r2SCAN ΔSCF on r2SCAN+rVV10 geometries predicts that a surface As atom (bonded to 2 Ga and In, and to Mo of the adsorbate; 0.4 Å below the adsorbate-free surface's top heavy atom) beside intact adsorbed MoO2Cl2 on bare In0.5Ga0.5As(110) (coverage 0.69 per nm²) (remark: its lab check passed, but had no case like this; the alloy is an ordered stand-in; its calibration, in a metal, may not carry over) has a binding energy Eb of the arsenic 3d5/2 level with respect to the vacuum level of the surface without adsorbates (calibrated to one measured line) of 45.87 eV.

RPBE ΔSCF on r2SCAN+rVV10 geometries gives an As atom (bonded to 2 H and C, and to Cu of the surface) of intact adsorbed AsH2(tBu) on Cu(111) (clean surface) (areal coverage of 1.14 per square nanometer) (remark: its lab check passed, but had no case like this; its calibration, in a metal, may not carry over) an As 3d5/2 BE (vs. EF, one-point calibration to experiment) of 42.45 eV.